DFT results

Calculations on Ca₂P₂Se₆ (#14) with r²SCAN yield a G-modulus of 18 GPa and a modulus of elasticity of 45 GPa.